Computed values

Crystal & System & Method & Remark & Result \\
\hline
F added to a regular As-As bond near the interface of Al$_{2}$O$_{3}$ on the As-terminated (001) face of GaAs & at a depth of 1.0 Å in GaAs, measured from interface 1 between its upper As-terminated (001) face and Al$_{2}$O$_{3}$ & r2SCAN meta-GGA & one site in one model; the passivant doesn't stay bonded at the defect; the defect moves or rebonds away from this site; includes a wider rearrangement of the stack; not checked against measurements & E$_{pass}$ (vs. F$_{2}$ molecules, E$_{F}$ at GaAs midgap, exothermic if negative) -4.55 eV; ΔE$_{r}$ of passivation by HF releasing 1/2 H$_{2}$ (ΔE$_{r}$ < 0 exothermic), E$_{F}$ = midgap of GaAs -1.73 eV \\
an O vacancy with added 2 F near the interface of amorphous HfO2 on amorphous SiO2 (model 2) & 0.3 Å into the amorphous HfO2 from interface 1 & HISS & one site in one model; a lower structure may be missing; not checked against measurements & passivation energy with respect to molecular F$_{2}$ for E$_{F}$ at midgap of amorphous HfO$_{2}$ (exothermic < 0) -8.21 eV; energy change on passivating with 2 HF and liberating H$_{2}$ (negative if exothermic), E$_{F}$ at mid-gap of amorphous HfO$_{2}$ -2.13 eV \\
V_O–F complex near the SiO$_{2}$/polar GaN interface & SiO$_{2}$/GaN interface #2 (N-polar, (000-1)), 1.4 Å on the amorphous SiO$_{2}$ side & r2SCAN meta-GGA & one site in one model; includes a wider rearrangement of the stack; not checked against measurements & E$_{pass}$ (vs. F$_{2}$ molecules, E$_{F}$ at GaN midgap, exothermic if negative) -3.79 eV; ΔE$_{r}$ of passivation by HF releasing 1/2 H$_{2}$ (ΔE$_{r}$ < 0 exothermic), E$_{F}$ = midgap of GaN -0.97 eV \\
Ge dangling bond (backed by two Ge and one Si) with added F near the interface of SiO2 on relaxed Si0.25Ge0.75(001) & in the Si$_{0.25}$Ge$_{0.75}$, 0.5 Å away from interface 2 & r2SCAN meta-GGA & one site in one model; the site was built around H, so may be tight; a lower structure may be missing; not checked against measurements & E$_{pass}$ (vs. F$_{2}$ molecules, E$_{F}$ at Si$_{0.25}$Ge$_{0.75}$ midgap, exothermic if negative) -3.67 eV; ΔE$_{r}$ of passivation by HF releasing 1/2 H$_{2}$ (ΔE$_{r}$ < 0 exothermic), E$_{F}$ = midgap of Si$_{0.25}$Ge$_{0.75}$ -0.86 eV \\
a Si dangling bond (backed by two N and one O) with added F near the interface of Si2N2O on Si(001) & 3.5 Å into the amorphous Si2N2O from interface 1 & HISS & one site in one model; the site was built around H, so may be tight; a lower structure may be missing; not checked against measurements & defect passivation energy with chemical potentials set by F$_{2}$ molecules (Fermi energy at Si midgap, negative if exothermic) -6.10 eV; ΔE$_{rxn}$ for passivation (HF in, 1/2 H$_{2}$ out, E$_{F}$ at Si midgap, neg. = exothermic) -3.06 eV \\
missing nitrogen atom with 2 added fluorine atoms near the GaN(0001)/Al$_{2}$O$_{3}$ interface & interface 2 (Al$_{2}$O$_{3}$ on N-polar GaN(000-1)), 0.9 Å into the GaN & HISS & one site in one model; includes a wider rearrangement of the stack; its depth differs with its charge; not checked against measurements & E$_{pass}$ (vs. F$_{2}$ molecules, E$_{F}$ at GaN midgap, exothermic if negative) -7.91 eV; passivation reaction energy (negative if exothermic) from 2 HF, releasing H2 (Fermi level at mid-gap of GaN) -1.83 eV \\
V_O with added F near the a-HfO$_{2}$/a-Al$_{2}$O$_{3}$ interface & 1.9 Å into the a-HfO$_{2}$ from interface 1 & HISS & one site in one model; the defect moves or rebonds away from this site; a lower structure may be missing; a nearby site is lower; a lower state of another sort isn't counted; not checked against measurements & passivation energy with respect to molecular F$_{2}$ for E$_{F}$ at midgap of amorphous HfO$_{2}$ (exothermic < 0) -3.52 eV; passivation energy relative to HF less 1/2 H$_{2}$, E$_{F}$ at midgap of amorphous HfO$_{2}$ (negative if exothermic) -0.48 eV \\
Ge dangling bond (backed by three Ge) with added F near the interface of GeO2 on Ge(001) (model 2) & distance from interface 1 into the Ge: 2.3 Å & HSE06 hybrid DFT & one site in one model; the site was built around H, so may be tight; a lower structure may be missing; not checked against measurements & defect passivation energy with chemical potentials set by F$_{2}$ molecules (Fermi energy at Ge midgap, negative if exothermic) -3.53 eV; ΔE$_{rxn}$ for passivation (HF in, 1/2 H$_{2}$ out, E$_{F}$ at Ge midgap, neg. = exothermic) -0.63 eV \\
O vacancy with added 2 F near the interface of SiO$_{2}$ on 4H-SiC(11-20) & 0.6 Å into the a-SiO$_{2}$ from interface 1 & r2SCAN meta-GGA & one site in one model; not checked against measurements & ΔE$_{rxn}$ of passivation by atom exchange with molecular F$_{2}$ (< 0 if exothermic, mid-gap Fermi level in 4H-SiC) -7.74 eV; passivation reaction energy (negative if exothermic) from 2 HF, releasing H2 (Fermi level at mid-gap of 4H-SiC) -2.11 eV \\